DFT results

- tetragonal AgRuO$_{4}$(001) (space group I4$_{1}$/a): r2SCAN surface formation energy 0.27 J m⁻²
- Cd5TeSe4 (space group P3m1), (11-20) surface: r²SCAN+rVV10 surface formation energy 0.39 J m⁻²
- InAlS2 (space group P3m1), (10-12) surface: r²SCAN+rVV10 (remark: may be polar) surface formation energy 0.34 J m⁻²
- rhombohedral lanthanum aluminum oxide(11$\bar{2}$0) (space group R$\bar{3}$c): r2SCAN surface formation energy 1.51 J m⁻²
- defect chalcopyrite ZnGa2Se4 (space group I-4), (103) surface: r²SCAN+rVV10 surface formation energy 0.68 J m⁻²
- SmAg2Zn3 (space group P6/mmm, No. 191), (11-21) face: r2SCAN surface formation energy 1.19 J m⁻²
- orthorhombic Sc$_{4}$Pt$_{2}$In$_{5}$(100) (space group Pbam): r2SCAN surface formation energy 0.83 J m⁻²
- monoclinic Ba$_{2}$SiTe$_{4}$(10$\bar{1}$) (space group P2$_{1}$/m): r²SCAN+rVV10 surface formation energy 0.30 J m⁻²
- orthorhombic SrCaGe(001) (space group Pnma): r2SCAN surface formation energy 0.69 J m⁻²
- Mg2HgZnSe4 (space group I-42m), (110) surface: r²SCAN+rVV10 surface formation energy 0.52 J m⁻²
- monoclinic ordered BeSnAs$_{0.5}$P$_{1.5}$(101) (space group C2): r²SCAN+rVV10 surface formation energy 1.13 J m⁻²
- monoclinic TiSe$_{3}$ (titanium triselenide) (space group P2$_{1}$/m), (101) surface plane: r²SCAN+rVV10 surface formation energy 0.33 J m⁻²
- LiErS2 (space group R-3m), (0001) surface: r2SCAN (remark: may be polar) surface formation energy 1.39 J m⁻²
- tetragonal YBiTe(110) (space group P4/nmm): r²SCAN+rVV10 surface formation energy 0.67 J m⁻²
- L12 zirconium trialuminide(221) (space group Pm$\bar{3}$m): r2SCAN surface formation energy 1.39 J m⁻²
- tetragonal Ta$_{3}$Si$_{2}$(211) (space group P4/mbm): r2SCAN surface formation energy 2.13 J m⁻²
- tetragonal Tm$_{2}$Ru(211) (space group I4/mcm): r2SCAN surface formation energy 1.06 J m⁻²
- orthorhombic YAuO$_{3}$(010) (space group Pbcm): r2SCAN surface formation energy 0.98 J m⁻²
- trigonal Zn$_{4}$Ta$_{2}$O$_{9}$(0001) (space group P$\bar{3}$c1): r2SCAN surface formation energy 0.80 J m⁻²
- Zn4TeSe2S (space group R3m), (11-20) surface: r2SCAN surface formation energy 0.31 J m⁻²
- tetragonal Zr$_{6}$Sn$_{2}$O(101) (space group P4/mnc): PBEsol surface formation energy 1.49 J m⁻²
- SnGe2O6 (space group P42/mnm), (201) surface: r²SCAN+rVV10 surface formation energy 1.33 J m⁻²
- monoclinic Ca$_{2}$Pd$_{2}$Cd(001) (space group C2/c): r2SCAN surface formation energy 0.94 J m⁻²
- Zn4TeSe3 (space group R3m), (11-20) surface: r2SCAN surface formation energy 0.35 J m⁻²